Compound, Symmetry, Method, Result
Cs4PbO4, P21/c, r²SCAN+rVV10, dE_g/dP 107 meV/GPa; calculated bandgap volume deformation potential α_V -2.78 eV; calculated volume deformation potential of the minimum direct band gap -2.78 eV; bulk modulus under hydrostatic loading 25.9 GPa
Co3YLa, Cmcm, r2SCAN, electric field gradient V_zz at La -9.28 ×10²¹ V/m²; EFG asymmetry parameter η at the La site 0.17; magnitude of C_Q(La) 46.2 MHz; highest NQR transition frequency for La 9.88 MHz; electric field gradient V_zz at Y -2.95 ×10²¹ V/m²; EFG asymmetry parameter η at the Y site 0.14
GaCaBaGeN, P2_1/m, r2SCAN, magnitude of C_Q(Ca) 2.90 MHz; highest NQR transition frequency for Ca 0.585 MHz; electric field gradient V_zz at Ga 16.5 ×10²¹ V/m²; EFG asymmetry parameter η at the Ga site 0.46; magnitude of C_Q(Ga) 68.4 MHz; highest NQR transition frequency for Ga 35.4 MHz
SnZr6Te, Pm-3, r2SCAN, N(E_F) with SOC 1.13 per eV per atom
C7H4O2SZn, C2/c, r²SCAN+SOC, SOC-induced valence-band spin splitting 0.00 meV; k-linear spin-splitting coefficient of the valence band 0.00 eV Å; spin-orbit-induced spin splitting in the conduction band 0.00 meV; k-linear conduction-band spin-splitting coefficient 0.00 eV Å
strontium tin oxide, P4/mbm, r2SCAN, E_form -2.47 eV atom⁻¹
Bi2InCs2, C2/m, r²SCAN+rVV10, interband ε_2 averaged over 800–2500 nm 6.2
SnCoMgO4, Imma, r²SCAN+U, ratio of bulk modulus to shear modulus 2.34; longitudinal acoustic velocity 6.67 km/s; transverse wave speed c_T 3.48 km/s; v_m 3.90 km/s; Debye temperature 511 K; minimum phonon thermal conductivity 1.5 W/mK
SnY8Sb5, I-4, r²SCAN+rVV10, average atomic basin volume of yttrium from Bader analysis 18.1 Å^3; average atomic basin volume of tin from Bader analysis 41.2 Å^3; average atomic basin volume of antimony from Bader analysis 40.8 Å^3
Sn4Ni15V, P4/mmm, r2SCAN, "Drude plasma energy ħΩ_p 1.78 eV; v_F,rms 2.64 ×10⁵ m/s; ρ·λ 42.5 ×10⁻¹⁶ Ω m²; lowest Drude plasma frequency 1.35 eV; largest principal value of ω_p 1.96 eV; resistivity–mean free path product along the best axis 34.3 ×10⁻¹⁶ Ω m²"
SnY2K2S6, C2/m, r²SCAN+rVV10, calculated E_gap 1.80 eV
GeSb4Te4, P-3m1, r²SCAN+rVV10, real part of the relative permittivity at 633 nm -18; Im(ε) at 633 nm 49